First-principles data

Hf2Ta2C3 [C2/m], (001) surface, 10.6 Å film / r2SCAN / density of states N(E) averaged over approximately EF ± 0.2 eV: 0.436 states/eV per atom
Ti3Ir2Ge3 [P-62m], (10-10) surface, 12.2 Å film / PBEsol / density of states N(E) averaged over approximately EF ± 0.2 eV: 0.874 states/eV per atom
tetragonal Ca4Mg intermetallic [No. 114], (110) surface plane, 5.0 Å slab / r2SCAN (remark: doubtful) / density of states N(E) averaged over approximately EF ± 0.2 eV: 1.084 states/eV per atom
Y4InSe3 [I4/mmm], (100) surface, 14.5 Å film / LDA / density of states N(E) averaged over approximately EF ± 0.2 eV: 0.321 states/eV per atom
monoclinic Cu7Al3 intermetallic [No. 12], (110) surface plane, 14.3 Å slab / LDA / density of states N(E) averaged over approximately EF ± 0.2 eV: 0.291 states/eV per atom
cesium platinum fluoride CsPtF6, film, in (11-20) orientation,, about 8 Å thick, orientation given in the ordered crystal's axes, with bromine in place of the outermost fluorine / PBEsol / density of states N(E) averaged over approximately EF ± 0.2 eV: 0.695 states/eV per atom
triclinic Pd4Au7 intermetallic [No. 2], (100) surface plane, 9.6 Å slab / r2SCAN / density of states N(E) averaged over approximately EF ± 0.2 eV: 0.421 states/eV per atom
tetragonal N2TeU2(101) surface [No. 139], 3.7 Å slab / r2SCAN / density of states N(E) averaged over approximately EF ± 0.2 eV: 0.473 states/eV per atom / near-EF spin polarization: 100 % / largest local magnetic moment (spin contribution): 1.965 μB
monoclinic Pt4CuGa intermetallic [No. 12], (100) surface plane, 22.0 Å slab / vdW-DF2 / density of states N(E) averaged over approximately EF ± 0.2 eV: 0.578 states/eV per atom
Ti3Nb3GeSi2 [P-62m] / r2SCAN / density of states N(E) averaged over approximately EF ± 0.2 eV: 0.748 states/eV per atom
tetragonal CaHf2Ir2 intermetallic [No. 139] / EV93 / density of states N(E) averaged over approximately EF ± 0.2 eV: 0.660 states/eV per atom
tetragonal Mn3Co4Ga intermetallic [No. 139], (100) surface plane, 4.0 Å slab / PBEsol / density of states N(E) averaged over approximately EF ± 0.2 eV: 1.499 states/eV per atom / near-EF spin polarization: -25.48 % / largest local magnetic moment (spin contribution): 3.520 μB